BH2OC(CF3)(CHC(CF3)(O)) adsorbed on Rh(100) / r2SCAN+rVV10//rev-vdW-DF2 (remark: the same calculation in rev-vdW-DF2 missed its lab check; a lower, chelated state may have been missed; some starts fell apart, so it may be short-lived) / adsorption energy ΔE_ads (exothermic negative): -3.31 eV / E_form relative to BH3, H2O, CH4, HF and H2 gases: 5.68 eV
CO(ads) on Si-terminated t-WSi2(112) with preadsorbed Si (14.5 nm⁻²), slab cell with a surface area of 1.24 nm² / RPBE//rev-vdW-DF2 (remark: the same calculation in rev-vdW-DF2 missed its lab check on clean surfaces; the surface itself rearranges; the search may have missed a lower arrangement of the layer) / adsorption energy ΔE_ads (exothermic negative): -0.53 eV / shift in adsorption energy vs. the clean surface (positive if weaker): -0.14 eV
CH2CCH2 on IrSi(011) (axes b < a < c), Si termination, precovered with 15.3 Si per nm², slab cell with a surface area of 1.57 nm² / rev-vdW-DF2 (remark: this method missed its lab check on clean surfaces; the surface itself rearranges; the layer is metastable) / adsorption energy ΔE_ads (exothermic negative): -2.47 eV / shift in adsorption energy vs. the clean surface (positive if weaker): -0.57 eV
Ta(NtBu)(NEt2)3 adsorbed on fluorinated rutile TiO2(110), with 5.2 terminal F and 5.2 bridging F per nm², adsorbed as the whole molecule, 0.65 per square nanometre / rev-vdW-DF2//r2SCAN+rVV10 (remark: not checked against measurements; its spin isn't that in which it was relaxed; the gap nearly closes, so it's sensitive to the cell and method; depends on the slab's thickness; the surface is metastable, as it has a lower form) / adsorbate binding energy Eb (more negative = stronger binding): -1.71 eV
SiCl4 adsorbed on the Si-terminated Mo3Si(110) surface pre-covered by 7.4 Cl nm⁻², slab cell with a surface area of 1.35 nm² / optB88-vdW//rev-vdW-DF2 (remark: the same calculation in rev-vdW-DF2 missed its lab check on clean surfaces) / adsorption energy ΔE_ads (exothermic negative): -0.47 eV / shift in adsorption energy vs. the clean surface (positive if weaker): 0.07 eV
SiHCl3 adsorbed on the Si-terminated NbSi2(10-12) surface pre-covered by 11.7 F nm⁻², slab cell with a surface area of 1.53 nm² / RPBE//rev-vdW-DF2 (remark: the same calculation in rev-vdW-DF2 missed its lab check on clean surfaces; the surface itself rearranges; the layer rearranges into a lower form than its reference; may include a further rebuilding of the surface) / adsorption energy ΔE_ads (exothermic negative): 0.22 eV
bare m-HfO2(001) with adsorbed N2H4, adsorbed as the whole molecule, 0.95 per square nanometre / rev-vdW-DF2//r2SCAN+rVV10 (remark: the surface is metastable, as it has a lower form) / adsorbate binding energy Eb (more negative = stronger binding): -1.87 eV
adsorbed RuCl2(CO)3 on Ru(0001) with preadsorbed O at 10.1 atoms/nm², slab cell with a surface area of 1.59 nm² / r2SCAN+rVV10//rev-vdW-DF2 (remark: the same calculation in rev-vdW-DF2 missed its lab check on clean surfaces) / adsorption energy ΔE_ads (exothermic negative): -3.16 eV
EtCpH on Ir(100), EtCpH: 1-ethylcyclopentadiene / optB88-vdW//rev-vdW-DF2 (remark: the same calculation in rev-vdW-DF2 missed its lab check) / adsorption energy ΔE_ads (exothermic negative): -3.03 eV / formation energy relative to CH4(g) and H2(g): 4.05 eV
SiH3CH3 on CO-covered, Si-terminated NiSi2(111) (CO coverage 7.8 nm⁻²), slab cell with a surface area of 1.15 nm² / optB88-vdW//rev-vdW-DF2 (remark: the same calculation in rev-vdW-DF2 missed its lab check on clean surfaces; an adsorbed state may be short-lived; the layer has a lower arrangement that the search missed; the layer is metastable) / adsorption energy ΔE_ads (exothermic negative): -0.52 eV / shift in adsorption energy vs. the clean surface (positive if weaker): -0.18 eV
SiMe3(NMe2) adsorbed on Si(100)-(2×1), with one Br on each dimer atom, adsorbed as the whole molecule, 0.85 per square nanometre / rev-vdW-DF2//r2SCAN+rVV10 (remark: not checked against measurements) / adsorbate binding energy Eb (more negative = stronger binding): -0.51 eV
PH3 adsorbed on Cl-terminated Ge(111), with one Cl on each top Ge atom, adsorbed as the whole molecule, 0.80 per square nanometre / ωB97M-V//r2SCAN+rVV10 (remark: not checked against measurements) / adsorbate binding energy Eb (more negative = stronger binding): -0.15 eV
Sc(N(CH3)2)3 adsorbed on Al/Sc-terminated Al3Sc(111) precovered with 5.4 C2H5 per nm², slab cell with a surface area of 2.03 nm² / RPBE//rev-vdW-DF2 (remark: the same calculation in rev-vdW-DF2 missed its lab check on clean surfaces) / adsorption energy ΔE_ads (exothermic negative): 0.34 eV
SiH3(NiPr2) adsorbate on F-modified α-cristobalite SiO2(101) (F: 4.9 nm⁻²), adsorbed as the whole molecule, 0.61 per square nanometre / rev-vdW-DF2//r2SCAN+rVV10 (remark: not checked against measurements) / adsorbate binding energy Eb (more negative = stronger binding): -0.40 eV
TiCl4 adsorbed on the Al-terminated Al3Ti(110) surface pre-covered by 10.0 Cl nm⁻², slab cell with a surface area of 1.4 nm² / r2SCAN+rVV10//rev-vdW-DF2 (remark: the same calculation in rev-vdW-DF2 missed its lab check on clean surfaces; the surface itself rearranges; an adsorbed state may be short-lived; the layer has a lower arrangement that the search missed; may include a further rebuilding of the surface) / adsorption energy ΔE_ads (exothermic negative): -0.41 eV
SiCl4 on CO-covered, Si-terminated CoSi2(111) (CO coverage 3.6 nm⁻²), slab cell with a surface area of 1.12 nm² / rev-vdW-DF2 (remark: this method missed its lab check on clean surfaces) / adsorption energy ΔE_ads (exothermic negative): -0.47 eV / shift in adsorption energy vs. the clean surface (positive if weaker): -0.07 eV
TaCl5 on N(CH3)2-covered, Si-terminated TaSi2(10-12) (N(CH3)2 coverage 3.9 nm⁻²), slab cell with a surface area of 1.53 nm² / RPBE//rev-vdW-DF2 (remark: the same calculation in rev-vdW-DF2 missed its lab check on clean surfaces) / adsorption energy ΔE_ads (exothermic negative): 0.33 eV
SiH2Cl2 adsorbed on β-Si3N4(10-10) with 4.5 NH2 and 4.5 NH per nm², coverage 0.76 per nm², intact / HSE06-D3//r2SCAN+rVV10 (remark: not checked against measurements) / adsorbate binding energy Eb (more negative = stronger binding): -1.12 eV
MoHCp(CO)3 adsorbed on Mo(110) precovered with 1.7 (Cp) per nm², slab cell with a surface area of 1.75 nm² / r2SCAN+rVV10//rev-vdW-DF2 (remark: the same calculation in rev-vdW-DF2 missed its lab check on clean surfaces; an adsorbed state may be short-lived; it may split as it lands) / adsorption energy ΔE_ads (exothermic negative): -6.19 eV
ZrCl4/a-Al2O3, clean amorphous surface, adsorbed as the whole molecule, 0.90 per square nanometre / HSE06-D3//r2SCAN+rVV10 (remark: not checked against measurements; one small patch, and a learned potential made the glass; at best metastable, as a reacted form is lower in r2SCAN+rVV10) / adsorbate binding energy Eb (more negative = stronger binding): -3.28 eV
Al(acac)I2 adsorbed on NiAl(100) with Al termination, acac: acetylacetonate / r2SCAN+rVV10//rev-vdW-DF2 (remark: the same calculation in rev-vdW-DF2 missed its lab check) / adsorption energy ΔE_ads (exothermic negative): -4.04 eV / formation energy E_f with respect to solid aluminum and gaseous CH4, H2O, HI and H2: -2.17 eV
Si2Cl6 adsorbed on Si-terminated PtSi(011) (axes b < a < c) precovered with 3.8 CH3 per nm², slab cell with a surface area of 1.58 nm² / rev-vdW-DF2 (remark: this method missed its lab check on clean surfaces) / adsorption energy ΔE_ads (exothermic negative): -0.58 eV / shift in adsorption energy vs. the clean surface (positive if weaker): -0.08 eV
AlH2(acac) adsorbed on Co(0001), acac: acetylacetonate / optB88-vdW//rev-vdW-DF2 (remark: the same calculation in rev-vdW-DF2 missed its lab check; some starts fell apart, so it may be short-lived) / adsorption energy ΔE_ads (exothermic negative): -1.83 eV / formation energy ΔEf with respect to solid aluminum and gaseous CH4, H2O and H2: 2.06 eV
HfCp(NMe2)3 adsorbed on GaN(0001), with OH on three in four of the top Ga atoms and H2O on the rest, adsorbed as the whole molecule, 0.95 per square nanometre / rev-vdW-DF2//r2SCAN+rVV10 (remark: not checked against measurements; the slab has an unscreened polarization field; the surface is metastable, as it has a lower form) / adsorbate binding energy Eb (more negative = stronger binding): -0.64 eV
dicobalt hexacarbonyl tert-butylacetylene adsorbed on bare Cu2O(111), adsorbed as the whole molecule, 0.81 per square nanometre / HSE06-D3//r2SCAN+rVV10 (remark: not checked against measurements; partly dissociated, with a bond stretched by over 18%; the surface is metastable, as it has a lower form; a bond of the surface opens) / adsorbate binding energy Eb (more negative = stronger binding): -1.54 eV
HCOOH adsorbed on fluorinated bixbyite Y2O3(111), with 3.1 bridging F per nm², coverage 0.52 per nm², intact / r2SCAN+rVV10 (remark: not checked against measurements; at best metastable, as a reacted form is lower in r2SCAN+rVV10) / adsorbate binding energy Eb (more negative = stronger binding): -1.40 eV
CF2 on AlN(0001) where each top Al atom carries either OH (three in four) or H2O (one in four), adsorbed as the whole molecule, 1.00 per square nanometre / HSE06-D3//r2SCAN+rVV10 (remark: not checked against measurements; the slab has an unscreened polarization field; the surface is metastable, as it has a lower form; at best metastable, as a reacted form is lower in r2SCAN+rVV10) / adsorbate binding energy Eb (more negative = stronger binding): -0.33 eV
atomic I adsorbed on Al-terminated θ-CuAl2(001) precovered with 15.7 Al per nm², slab cell with a surface area of 1.46 nm² / optB88-vdW//rev-vdW-DF2 (remark: the same calculation in rev-vdW-DF2 missed its lab check on clean surfaces) / adsorption energy ΔE_ads (exothermic negative): -2.83 eV / shift in adsorption energy vs. the clean surface (positive if weaker): 0.00 eV
Al(CH3)2Cl adsorbed on Al/Ir-terminated IrAl(110) precovered with 9.8 F per nm², 1.02 nm² cell / optB88-vdW//rev-vdW-DF2 (remark: the same calculation in rev-vdW-DF2 missed its lab check on clean surfaces; the surface itself rearranges; the layer rearranges into a higher form than its reference, and a lower one may exist; an adsorbed state may be short-lived; it may split as it lands; the layer has a lower arrangement that the search missed; the search may have missed a lower arrangement of the layer; may include a further rebuilding of the surface) / adsorption energy ΔE_ads (exothermic negative): -2.43 eV / shift in adsorption energy vs. the clean surface (positive if weaker): -0.56 eV
adsorbed HCOOH on a fluorinated monoclinic ZrO2 (-111) surface carrying 18.0 F atoms per nm², adsorbed as the whole molecule, 0.75 per square nanometre / rev-vdW-DF2//r2SCAN+rVV10 (remark: not checked against measurements; the surface is metastable, as it has a lower form; a bond of the surface opens) / adsorbate binding energy Eb (more negative = stronger binding): -1.03 eV
adsorbed AlCl on the Al/Cu-terminated (001) facet of the η2 phase of CuAl (lattice parameters a > c > b) / optB88-vdW//rev-vdW-DF2 (remark: the same calculation in rev-vdW-DF2 missed its lab check) / adsorption energy ΔE_ads (exothermic negative): -1.91 eV / formation energy w.r.t. Al(s) + HCl(g) + H2(g): -1.71 eV
cyclo[C(CCH2)CHCHCHCH] adsorbed on Ni-terminated δ-Ni2Si(100) (axes b < a < c) precovered with 15.3 Si per nm², slab cell with a surface area of 1.05 nm² / optB88-vdW//rev-vdW-DF2 (remark: the same calculation in rev-vdW-DF2 missed its lab check on clean surfaces; the surface itself rearranges) / adsorption energy ΔE_ads (exothermic negative): -2.32 eV / shift in adsorption energy vs. the clean surface (positive if weaker): 0.48 eV